Calculated properties

Q: What does GGA-PBEsol give for V2Fe2PtNi3 in I4mm?
A: The D(E) averaged from about 0.4 eV below to about 0.4 eV above E_F is 0.920 states/eV per atom, the spin polarization near the Fermi level is -7.90 % and the largest atomic spin magnetic moment is 2.565 Bohr magnetons.

Q: What does r2SCAN+rVV10 give for substitutional chlorine on the selenium site (Cl_Se) (site 5 of 5) in W3NbSe5Te3 in P1 (1 in 10)?
A: The D(E) averaged from about 0.4 eV below to about 0.4 eV above E_F is 0.332 states/eV per atom.

Task: estimate the WC result for neutral silicon on the rhodium site (Si_Rh) in Rh3Zr2Si in R-3m (24-atom cell).
Answer: D(E) averaged from about 0.4 eV below to about 0.4 eV above E_F 0.789 states/eV per atom

Task: estimate the rev-vdW-DF2 result for neutral silver on the aluminum site (Ag_Al) (next to 3 Ag and 9 Al) in Al5Ag3 in P2/m (32-atom cell).
Answer: D(E) averaged from about 0.4 eV below to about 0.4 eV above E_F 0.315 states/eV per atom

Q: What does HSE give for Al3MoSc4 in I4/mmm?
A: The D(E) averaged from about 0.4 eV below to about 0.4 eV above E_F is 0.402 states/eV per atom.

Task: estimate the r²SCAN result for BaRhIrSn2 in I-4m2.
Answer: D(E) averaged from about 0.4 eV below to about 0.4 eV above E_F 0.419 states/eV per atom

Task: estimate the HSE result for substitutional boron on the carbon site (B_C) (next to 3 Mo and 1 Ta) in MoTaSiC3 in P3m1 (1 in 12) (remark: doubtful: the average over energy may be far from the value at the Fermi level itself, and can even change the other way).
Answer: D(E) averaged from about 0.4 eV below to about 0.4 eV above E_F 0.302 states/eV per atom

Q: What does HSE give for substitutional magnesium on the palladium site (Mg_Pd) in B20 AlPd (12.5% Mg)?
A: The D(E) averaged from about 0.4 eV below to about 0.4 eV above E_F is 0.172 states/eV per atom.

Task: estimate the DFT-LDA result for substitutional zirconium on the titanium site (Zr_Ti) (site 2 of 2) in GaTi8C4 in I4/m (12.5% Zr).
Answer: D(E) averaged from about 0.4 eV below to about 0.4 eV above E_F 0.626 states/eV per atom

Task: estimate the r²SCAN result for a neutral plutonium-site vacancy (V_Pu) in In3Pu in Pm-3m (32-atom cell).
Answer: D(E) averaged from about 0.4 eV below to about 0.4 eV above E_F 1.092 states/eV per atom, spin polarization near the Fermi level -5.92 %, total spin moment per cell 3.315 Bohr magnetons and largest atomic spin magnetic moment 5.538 Bohr magnetons

Task: estimate the r2SCAN-L result for a neutral chromium-site vacancy (V_Cr) in RhCrTi2 in P4/mmm (32-atom cell).
Answer: D(E) averaged from about 0.4 eV below to about 0.4 eV above E_F 0.936 states/eV per atom

Q: What does SG4 give for Ti2Au2AlIn in Amm2 (remark: doubtful: the average over energy may be far from the value at the Fermi level itself, and can even change the other way)?
A: The D(E) averaged from about 0.4 eV below to about 0.4 eV above E_F is 0.869 states/eV per atom.